Computed values

PET-MAD-S 1.6 (machine-learned potential) predicts that YScSi2O7 [C2] (+1.2% equibiaxial strain in (001)) has an energy relative to the unstrained structure of 2.440 meV atom⁻¹ and a direction-averaged in-plane stress σ_ip (positive for tension) of 2.634 GPa.
DFT (LDA) predicts that cubic ZnS ([111] axis strained by +2%, remaining dimensions unchanged) has an energy relative to the unstrained structure of 2.793 meV atom⁻¹.
rigid-ion Morse (force field) gives BaSrZr2O6 [Cmcm] (+0.8% equibiaxial strain in (001)) an energy relative to the unstrained structure of 2.135 meV atom⁻¹ and a direction-averaged in-plane stress σ_ip (positive for tension) of 2.941 GPa.
PBE+D3 gives a nanosheet of H2ZnO2 (biaxial in-plane strain ε = +2%) an energy relative to the unstrained structure of 3.895 meV atom⁻¹ and an average in-plane stress (tensile positive) of 1.602 N/m.
rev-vdW-DF2 gives Ge4OS3 [Pm] ([010] axis strained by -2.4%, remaining dimensions unchanged) an energy relative to the unstrained structure of 3.924 meV atom⁻¹ and an applied uniaxial stress (σ > 0 for tension) of -2.582 GPa.
MACE-MPA-0 (machine-learned potential) predicts that SmMn2Si2 [I4/mmm] (-2% equibiaxial strain in (001)) has an energy relative to the unstrained structure of 7.679 meV atom⁻¹ and a direction-averaged in-plane stress σ_ip (positive for tension) of -3.896 GPa.
PET-OMAD-S+D3(BJ) (machine-learned potential) gives InSc3O6 [R3] (+2% equibiaxial strain in (0001)) an energy relative to the unstrained structure of 10.09 meV atom⁻¹ and a direction-averaged in-plane stress σ_ip (positive for tension) of 6.867 GPa.
DFT (r2SCAN) gives marcasite-type OsP2 [Pnnm] (+0.8% uniaxial strain along [010]) an energy relative to the unstrained structure of 1.611 meV atom⁻¹ and an applied uniaxial stress (σ > 0 for tension) of 4.268 GPa.